crystal & system & method & remark & energy of adsorption before reaction, with negative values for bound states [eV] & product energy referenced to the separated reactants [eV] \\
\hline
Si(001)-(2×1):H surface, apart from the reacting sites & reaction Si2H6(g) → Si2H5* + H* (dissociative adsorption) at neighbouring atoms of two dimers in one row (bare Si and bare Si), 2.36 nm² supercell & HSE06-D3(BJ)//r2SCAN+rVV10 & not checked against measurements & -0.50 & -2.82 \\